DFT results

Calculations on Cs2CuInBr6 in R-3m with HSE06 yield a computed E_gap of 1.3 eV.
As measured, PtAl (P213) has a formation enthalpy of -47.95 kcal/mol (298 K). Calculations on PtAl in P63/mmc with PBE yield a formation enthalpy of -0.9 eV/atom.